SiTe2 (P2_1/c) / HSE / calculated electronic band gap 1.35 eV